Relaxed structures from a DFT study of interstitial Mn at the Lomer edge dislocation in Si (Fd-3m)

They can include metastable forms and reference structures, such as a clean host or a free molecule. Learned potentials proposed many of the starting structures, and made any amorphous part.

The defect in the dipole's cell (MnSi560, net moment 3 μB), relaxed in r2SCAN:
561
Lattice="19.118 -19.3038 -1.9265 19.1181 19.3038 1.9234 0 0 15.3992" pbc="T T T"
Si 19.192 -17.248 -0.002
Si 21.211 -15.867 -0.002
Si 17.382 -15.841 -0.002
Si 15.891 -11.678 -0.002
Si 19.626 -11.741 -0.002
Si 23.468 -11.735 -0.003
Si 12.122 -11.555 -0.002
Si 25.449 -10.373 -0.003
Si 10.192 -10.288 0
Si 14.047 -10.292 -0.002
Si 17.782 -10.318 -0.002
Si 21.55 -10.348 -0.002
Si 8.273 -6.468 -0.001
Si 12.116 -6.468 -0.002
Si 15.828 -6.307 -0.001
Si 19.532 -6.196 -0.003
Si 23.398 -6.172 -0.003
Si 27.354 -6.044 -0.006
Si 31.278 -6.045 -0.007
Si 10.195 -5.235 -0.001
Si 6.49 -5.019 -0.001
Si 13.9 -5.02 -0.002
Si 17.582 -4.814 -0.002
Si 21.397 -4.81 -0.004
Si 25.293 -4.75 -0.005
Si 33.335 -4.74 -0.003
Si 29.32 -4.588 -0.009
Si 9.005 -1.242 -0.001
Si 11.388 -1.242 -0.001
Si 5.41 -0.764 0
Si 14.982 -0.762 -0.001
Si 1.538 -0.708 0
Si 18.855 -0.706 0
Si 22.725 -0.666 0
Si 35.9 -0.666 -0.003
Si 26.656 -0.566 0.001
Si 31.96 -0.546 -0.003
Si 18.844 -18.592 1.923
Si 17.574 -14.486 1.923
Si 21.391 -14.497 1.923
Si 19.527 -13.108 1.923
Si 23.394 -13.137 1.922
Si 15.822 -12.991 1.923
Si 10.194 -9.006 1.924
Si 14.049 -9.008 1.923
Si 17.783 -8.982 1.923
Si 21.551 -8.957 1.922
Si 25.45 -8.938 1.922
Si 29.314 -8.931 1.922
Si 8.261 -7.743 1.924
Si 12.127 -7.743 1.924
Si 15.894 -7.621 1.923
Si 19.628 -7.562 1.923
Si 23.471 -7.573 1.922
Si 27.378 -7.488 1.922
Si 10.196 -3.99 1.924
Si 6.584 -3.718 1.924
Si 13.809 -3.718 1.924
Si 17.395 -3.457 1.924
Si 21.219 -3.442 1.921
Si 25.174 -3.356 1.92
Si 33.462 -3.342 1.923
Si 29.325 -3.129 1.912
Si 8.507 -2.475 1.924
Si 11.885 -2.476 1.924
Si 4.986 -2.097 1.925
Si 15.407 -2.096 1.923
Si 19.205 -2.049 1.924
Si 23.069 -2.036 1.911
Si 35.566 -2.019 1.922
Si 27.085 -1.925 1.913
Si 31.565 -1.898 1.919
Si 7.939 1.896 1.924
Si 12.454 1.896 1.924
Si 3.935 2.022 1.924
Si 16.457 2.026 1.923
Si 20.318 2.066 1.919
Si 24.061 2.099 1.932
Si 34.511 2.102 1.921
Si 27.618 2.456 1.904
Si 30.993 2.492 1.909
Si 10.196 3.11 1.924
Si 6.043 3.342 1.924
Si 14.349 3.344 1.924
Si 18.296 3.445 1.922
Si 22.113 3.493 1.92
Si 32.919 3.732 1.918
Si 25.661 3.761 1.859
Si 29.289 3.994 1.925
Si 8.258 7.481 1.924
Si 12.132 7.481 1.924
Si 16.037 7.571 1.923
Si 19.872 7.572 1.921
Si 23.608 7.628 1.925
Si 27.376 7.754 1.926
Si 10.195 8.923 1.923
Si 14.057 8.934 1.923
Si 17.95 8.964 1.922
Si 21.719 8.99 1.922
Si 25.451 9.015 1.923
Si 23.68 12.998 1.922
Si 16.109 13.139 1.923
Si 19.974 13.112 1.923
Si 18.11 14.5 1.923
Si 21.926 14.491 1.923
Si 19.192 -17.248 3.848
Si 21.211 -15.867 3.847
Si 17.382 -15.841 3.848
Si 15.891 -11.679 3.848
Si 19.626 -11.741 3.848
Si 23.468 -11.735 3.847
Si 12.122 -11.555 3.849
Si 25.449 -10.372 3.847
Si 10.192 -10.288 3.848
Si 14.047 -10.293 3.848
Si 17.782 -10.318 3.848
Si 21.55 -10.348 3.847
Si 8.273 -6.468 3.849
Si 12.116 -6.468 3.849
Si 15.828 -6.308 3.848
Si 19.533 -6.195 3.848
Si 23.399 -6.171 3.847
Si 27.355 -6.042 3.847
Si 31.276 -6.04 3.847
Si 10.195 -5.235 3.849
Si 6.49 -5.019 3.849
Si 13.9 -5.02 3.849
Si 17.582 -4.815 3.848
Si 21.4 -4.81 3.848
Si 25.294 -4.749 3.847
Si 33.335 -4.74 3.847
Si 29.318 -4.579 3.847
Si 9.005 -1.242 3.848
Si 11.388 -1.242 3.849
Si 5.41 -0.763 3.849
Si 14.982 -0.762 3.848
Si 1.537 -0.707 3.849
Si 18.853 -0.703 3.848
Si 22.668 -0.712 3.847
Si 35.898 -0.665 3.846
Si 26.683 -0.622 3.848
Si 31.957 -0.551 3.847
Si 7.546 0.546 3.849
Si 12.847 0.546 3.848
Si 24.503 0.638 3.849
Si 3.601 0.669 3.849
Si 16.79 0.673 3.848
Si 20.658 0.727 3.848
Si 34.089 0.769 3.846
Si 28.17 1.165 3.847
Si 30.539 1.272 3.847
Mn 25.956 2.399 3.846
Si 10.195 4.571 3.849
Si 6.169 4.74 3.849
Si 14.219 4.741 3.849
Si 18.109 4.812 3.848
Si 21.904 4.832 3.848
Si 25.595 5.037 3.847
Si 33.012 5.026 3.847
Si 29.305 5.241 3.847
Si 8.232 6.033 3.849
Si 12.157 6.034 3.849
Si 16.109 6.17 3.849
Si 19.964 6.21 3.848
Si 23.662 6.311 3.848
Si 27.387 6.474 3.848
Si 31.228 6.473 3.847
Si 21.721 10.325 3.848
Si 25.455 10.299 3.848
Si 14.058 10.368 3.849
Si 17.952 10.352 3.848
Si 16.035 11.737 3.849
Si 19.876 11.745 3.848
Si 23.611 11.686 3.848
Si 12.132 11.817 3.848
Si 22.117 15.846 3.848
Si 18.29 15.87 3.849
Si 20.307 17.253 3.848
Si 18.846 -18.592 5.773
Si 17.576 -14.485 5.773
Si 21.392 -14.497 5.772
Si 19.529 -13.108 5.772
Si 23.395 -13.137 5.772
Si 15.826 -12.989 5.775
Si 10.193 -9.008 5.774
Si 14.049 -9.008 5.773
Si 17.783 -8.983 5.773
Si 21.551 -8.957 5.772
Si 25.45 -8.938 5.772
Si 29.314 -8.931 5.772
Si 8.261 -7.744 5.774
Si 12.126 -7.744 5.773
Si 15.893 -7.621 5.773
Si 19.628 -7.562 5.773
Si 23.471 -7.573 5.772
Si 27.378 -7.488 5.773
Si 10.196 -3.989 5.773
Si 6.584 -3.718 5.774
Si 13.809 -3.717 5.773
Si 17.395 -3.457 5.772
Si 21.22 -3.442 5.775
Si 25.174 -3.356 5.774
Si 33.462 -3.341 5.771
Si 29.325 -3.129 5.783
Si 8.507 -2.475 5.773
Si 11.885 -2.475 5.774
Si 4.986 -2.096 5.774
Si 15.407 -2.095 5.772
Si 19.205 -2.049 5.772
Si 23.069 -2.036 5.783
Si 35.566 -2.019 5.771
Si 27.085 -1.925 5.783
Si 31.565 -1.898 5.774
Si 7.939 1.896 5.774
Si 12.453 1.896 5.774
Si 3.935 2.022 5.774
Si 16.457 2.025 5.774
Si 20.317 2.065 5.777
Si 24.059 2.098 5.765
Si 34.511 2.102 5.772
Si 27.619 2.456 5.791
Si 30.992 2.492 5.786
Si 10.196 3.11 5.774
Si 6.043 3.342 5.774
Si 14.348 3.344 5.774
Si 18.296 3.445 5.775
Si 22.113 3.493 5.777
Si 32.919 3.732 5.776
Si 25.661 3.759 5.834
Si 29.289 3.995 5.769
Si 8.258 7.481 5.774
Si 12.132 7.481 5.774
Si 16.037 7.571 5.774
Si 19.872 7.572 5.775
Si 23.608 7.628 5.771
Si 27.376 7.754 5.769
Si 10.195 8.924 5.774
Si 14.057 8.934 5.774
Si 17.95 8.964 5.775
Si 21.719 8.99 5.773
Si 25.451 9.015 5.772
Si 23.68 12.998 5.773
Si 16.109 13.138 5.774
Si 19.974 13.112 5.773
Si 18.11 14.5 5.773
Si 21.927 14.491 5.773
Si 19.196 -17.249 7.698
Si 21.213 -15.867 7.697
Si 17.387 -15.842 7.698
Si 15.893 -11.678 7.7
Si 19.626 -11.741 7.698
Si 23.468 -11.735 7.697
Si 12.122 -11.556 7.699
Si 25.449 -10.372 7.697
Si 10.194 -10.286 7.7
Si 14.047 -10.293 7.698
Si 17.783 -10.317 7.699
Si 21.55 -10.348 7.697
Si 8.273 -6.468 7.698
Si 12.117 -6.468 7.697
Si 15.828 -6.307 7.698
Si 19.532 -6.195 7.698
Si 23.398 -6.172 7.698
Si 27.354 -6.044 7.7
Si 31.278 -6.044 7.701
Si 10.195 -5.235 7.698
Si 6.49 -5.019 7.698
Si 13.9 -5.019 7.697
Si 17.582 -4.814 7.697
Si 21.397 -4.81 7.7
Si 25.294 -4.75 7.699
Si 33.334 -4.739 7.697
Si 29.32 -4.588 7.703
Si 9.005 -1.242 7.698
Si 11.388 -1.242 7.699
Si 5.41 -0.764 7.699
Si 14.982 -0.762 7.697
Si 1.538 -0.708 7.699
Si 18.855 -0.706 7.697
Si 22.725 -0.666 7.695
Si 35.9 -0.665 7.696
Si 26.656 -0.567 7.695
Si 31.96 -0.546 7.697
Si 7.546 0.546 7.699
Si 12.847 0.546 7.698
Si 3.602 0.669 7.699
Si 16.791 0.671 7.698
Si 20.666 0.714 7.695
Si 24.537 0.763 7.682
Si 34.092 0.767 7.697
Si 28.118 1.214 7.704
Si 30.499 1.239 7.7
Si 10.195 4.571 7.699
Si 6.169 4.74 7.698
Si 14.22 4.741 7.699
Si 18.11 4.813 7.699
Si 21.912 4.831 7.704
Si 33.016 5.03 7.7
Si 25.607 5.056 7.745
Si 29.308 5.236 7.699
Si 8.232 6.033 7.699
Si 12.157 6.034 7.699
Si 16.11 6.17 7.7
Si 19.967 6.21 7.703
Si 23.665 6.322 7.7
Si 27.4 6.488 7.699
Si 31.228 6.472 7.696
Si 21.721 10.325 7.698
Si 25.455 10.298 7.697
Si 14.058 10.368 7.699
Si 17.952 10.352 7.7
Si 16.034 11.737 7.699
Si 19.876 11.746 7.699
Si 23.611 11.685 7.698
Si 12.132 11.817 7.699
Si 22.117 15.847 7.698
Si 18.29 15.871 7.698
Si 20.307 17.253 7.697
Si 18.847 -18.592 9.623
Si 17.576 -14.486 9.622
Si 21.393 -14.497 9.622
Si 19.529 -13.108 9.622
Si 23.395 -13.138 9.622
Si 15.823 -12.993 9.623
Si 10.195 -9.004 9.623
Si 14.049 -9.008 9.623
Si 17.783 -8.981 9.623
Si 21.551 -8.958 9.622
Si 25.45 -8.938 9.623
Si 29.314 -8.932 9.623
Si 8.262 -7.742 9.624
Si 12.128 -7.741 9.623
Si 15.894 -7.621 9.623
Si 19.629 -7.562 9.623
Si 23.47 -7.573 9.622
Si 27.378 -7.49 9.623
Si 10.195 -3.99 9.623
Si 6.584 -3.718 9.623
Si 13.808 -3.719 9.623
Si 17.393 -3.457 9.622
Si 21.219 -3.436 9.622
Si 25.163 -3.351 9.623
Si 33.46 -3.341 9.622
Si 29.313 -3.119 9.623
Si 8.507 -2.475 9.623
Si 11.885 -2.476 9.624
Si 4.986 -2.096 9.624
Si 15.406 -2.096 9.622
Si 19.203 -2.05 9.622
Si 23.061 -2.022 9.62
Si 35.566 -2.019 9.621
Si 27.058 -1.905 9.624
Si 31.564 -1.896 9.622
Si 7.939 1.896 9.623
Si 12.452 1.895 9.623
Si 3.937 2.022 9.624
Si 16.454 2.023 9.623
Si 20.308 2.054 9.621
Si 24.098 2.09 9.615
Si 34.518 2.1 9.621
Si 27.623 2.468 9.621
Si 30.999 2.476 9.622
Si 10.196 3.11 9.623
Si 6.043 3.342 9.623
Si 14.347 3.344 9.623
Si 18.293 3.441 9.622
Si 22.115 3.463 9.621
Si 25.699 3.707 9.634
Si 32.921 3.723 9.621
Si 29.307 3.987 9.622
Si 8.258 7.481 9.624
Si 12.132 7.481 9.624
Si 16.036 7.572 9.624
Si 19.872 7.572 9.627
Si 23.609 7.632 9.627
Si 27.379 7.756 9.629
Si 10.195 8.923 9.624
Si 14.057 8.934 9.624
Si 17.95 8.964 9.626
Si 21.718 8.992 9.624
Si 25.454 9.016 9.624
Si 23.68 12.999 9.622
Si 16.108 13.14 9.623
Si 19.974 13.114 9.623
Si 18.109 14.501 9.623
Si 21.926 14.491 9.622
Si 19.196 -17.249 11.548
Si 21.213 -15.867 11.547
Si 17.387 -15.842 11.547
Si 15.892 -11.678 11.546
Si 19.626 -11.741 11.547
Si 23.468 -11.736 11.547
Si 12.122 -11.556 11.548
Si 25.449 -10.373 11.547
Si 10.195 -10.286 11.546
Si 14.047 -10.293 11.548
Si 17.782 -10.318 11.547
Si 21.55 -10.348 11.547
Si 8.273 -6.468 11.549
Si 12.116 -6.468 11.549
Si 15.828 -6.307 11.548
Si 19.533 -6.193 11.547
Si 23.397 -6.171 11.547
Si 27.352 -6.042 11.547
Si 31.275 -6.04 11.547
Si 10.195 -5.235 11.549
Si 6.49 -5.019 11.549
Si 13.9 -5.019 11.548
Si 17.581 -4.813 11.547
Si 21.398 -4.806 11.548
Si 25.29 -4.748 11.547
Si 33.333 -4.739 11.547
Si 29.314 -4.58 11.547
Si 9.005 -1.242 11.548
Si 11.387 -1.242 11.549
Si 5.411 -0.764 11.549
Si 14.981 -0.763 11.547
Si 1.538 -0.708 11.549
Si 18.851 -0.708 11.548
Si 22.722 -0.671 11.547
Si 35.901 -0.665 11.546
Si 26.662 -0.551 11.547
Si 31.96 -0.546 11.547
Si 7.546 0.546 11.548
Si 12.846 0.546 11.548
Si 3.602 0.669 11.549
Si 16.789 0.671 11.547
Si 20.661 0.712 11.547
Si 24.528 0.763 11.548
Si 34.093 0.767 11.546
Si 28.123 1.235 11.547
Si 30.504 1.242 11.547
Si 10.195 4.571 11.548
Si 6.169 4.739 11.548
Si 14.22 4.74 11.548
Si 18.111 4.81 11.548
Si 21.924 4.816 11.548
Si 25.602 5.026 11.546
Si 33.013 5.024 11.547
Si 29.308 5.234 11.547
Si 8.233 6.033 11.548
Si 12.158 6.033 11.548
Si 16.111 6.169 11.548
Si 19.973 6.2 11.548
Si 23.674 6.312 11.547
Si 27.389 6.471 11.547
Si 31.229 6.471 11.547
Si 21.721 10.328 11.547
Si 25.455 10.301 11.547
Si 14.058 10.367 11.55
Si 17.95 10.356 11.548
Si 16.033 11.74 11.548
Si 19.875 11.747 11.548
Si 23.611 11.688 11.547
Si 22.116 15.847 11.548
Si 18.289 15.871 11.548
Si 20.306 17.253 11.547
Si 12.134 11.814 11.551
Si 18.846 -18.592 13.473
Si 17.576 -14.485 13.472
Si 21.392 -14.497 13.472
Si 19.529 -13.108 13.472
Si 23.395 -13.138 13.472
Si 15.826 -12.989 13.471
Si 10.193 -9.008 13.473
Si 14.049 -9.008 13.473
Si 17.782 -8.983 13.472
Si 21.551 -8.958 13.472
Si 25.45 -8.938 13.471
Si 29.314 -8.932 13.471
Si 8.261 -7.743 13.474
Si 12.126 -7.744 13.473
Si 15.893 -7.621 13.473
Si 19.628 -7.563 13.471
Si 23.47 -7.573 13.471
Si 27.378 -7.49 13.47
Si 10.195 -3.99 13.473
Si 6.584 -3.718 13.474
Si 13.808 -3.718 13.473
Si 17.393 -3.457 13.473
Si 21.219 -3.436 13.473
Si 25.163 -3.351 13.471
Si 33.46 -3.341 13.472
Si 29.313 -3.119 13.471
Si 8.507 -2.475 13.473
Si 11.885 -2.476 13.474
Si 4.986 -2.096 13.474
Si 15.406 -2.095 13.473
Si 19.203 -2.05 13.473
Si 23.061 -2.021 13.474
Si 35.566 -2.019 13.471
Si 27.058 -1.904 13.471
Si 31.564 -1.896 13.471
Si 7.939 1.895 13.473
Si 12.452 1.895 13.473
Si 3.937 2.022 13.474
Si 16.454 2.023 13.473
Si 20.308 2.054 13.473
Si 24.097 2.09 13.482
Si 34.518 2.1 13.471
Si 27.623 2.468 13.472
Si 30.999 2.476 13.473
Si 10.196 3.11 13.473
Si 6.043 3.342 13.473
Si 14.347 3.344 13.473
Si 18.293 3.441 13.473
Si 22.115 3.463 13.476
Si 25.698 3.707 13.459
Si 32.921 3.723 13.472
Si 29.307 3.987 13.472
Si 8.258 7.48 13.473
Si 12.132 7.48 13.473
Si 16.037 7.57 13.472
Si 19.872 7.572 13.468
Si 23.609 7.632 13.468
Si 27.38 7.756 13.466
Si 10.196 8.922 13.473
Si 14.059 8.932 13.473
Si 17.95 8.964 13.47
Si 21.718 8.992 13.471
Si 25.454 9.016 13.471
Si 23.68 12.999 13.473
Si 16.108 13.14 13.473
Si 19.974 13.114 13.473
Si 18.109 14.501 13.473
Si 21.926 14.491 13.473
Si 25.607 5.056 15.347
Si 7.546 0.546 15.398
Si 12.847 0.546 15.398
Si 3.602 0.669 15.399
Si 16.79 0.671 15.398
Si 20.665 0.714 15.4
Si 24.537 0.763 15.414
Si 34.092 0.767 15.396
Si 28.118 1.214 15.389
Si 30.498 1.239 15.395
Si 10.195 4.571 15.398
Si 6.169 4.739 15.398
Si 14.22 4.741 15.398
Si 18.11 4.813 15.396
Si 21.912 4.831 15.392
Si 33.016 5.03 15.393
Si 29.308 5.236 15.395
Si 8.232 6.033 15.398
Si 12.158 6.034 15.398
Si 16.11 6.17 15.397
Si 19.967 6.21 15.393
Si 23.665 6.322 15.394
Si 27.4 6.488 15.396
Si 31.228 6.472 15.397
Si 21.721 10.326 15.397
Si 25.455 10.298 15.397
Si 14.059 10.366 15.396
Si 17.952 10.352 15.397
Si 16.034 11.737 15.397
Si 19.876 11.746 15.397
Si 23.611 11.686 15.397
Si 12.134 11.814 15.396
Si 22.116 15.847 15.398
Si 18.289 15.871 15.398
Si 20.306 17.253 15.397
